[LAK on r²SCAN geometries] amorphous InGaZnO4 generated with a cooling rate of 270 K/ps, In atom (bonded to 5 O at 2.00 to 2.35 Å), defect-free, melt-quenched sample 3 (remark: such values missed their lab check, which had only other elements; a learned potential made the glass; the sign means little, as η is near 1): ¹¹⁵In quadrupole coupling C_Q (eQV_zz/h) = 290 MHz
[transition-state theory on optB88-vdW//r²SCAN+rVV10] a-SiO2 slab with 4.1 surface OH per nm², reaction O-H* + Ru(tmm)(CO)3 → O-Ru(CO)3(tmm·H)* (Ru(tmm)(CO)3 = tricarbonyl(trimethylenemethane)ruthenium) at a full inhibitor layer of 1,2,4-triazole (bound by triazole + OH* → C2H2N3* + H2O; 3.4 per nm²), surface cell area 1.45 nm², p = 10 Pa (remark: not checked against measurements; an unconfirmed saddle; one patch of a glass that a learned potential made; the slab has a lower form; with estimated vibrations): lg(k/s⁻¹) for the reaction starting from the adsorbed state, 250 °C = -7.2